Formula & System & Method & Remark & Log10 of the uptake rate on Mo(110) over that on HfO2 (250 °C) & Log10 of the uptake rate on Mo(110) over that on HfO2 (400 °C) & Log10 of the uptake rate on Mo(110) over that on HfO2 (550 °C) \\
\hline
bare molybdenum(110) versus amorphous HfO$_2$, OH coverage 6.7 nm⁻² & initial uptake of MoO2Br2 with no inhibitor, under 10 Pa of precursor & transition-state theory on r²SCAN+rVV10 (no better than guessing on published processes) & this method missed its lab check on sticking probabilities; first steps on ideal surfaces, not a film's selectivity; one patch of a glass that a learned potential made; this approach missed its lab check on selectivity; uptake on Mo(110) may be too high & 0.0 & 0.0 & 0.0 \\